Calculated properties

RPBE//rev-vdW-DF2 gives NH2NH(ads) on Ir(211) at a preadsorbed hfac coverage of 1.6 nm⁻² (1.82 nm² cell, hfac: hexafluoroacetylacetonate) (remark: the same calculation in rev-vdW-DF2 missed its lab check on clean surfaces) an E_f (vs. NH3(g), H2(g)) of 0.64 eV.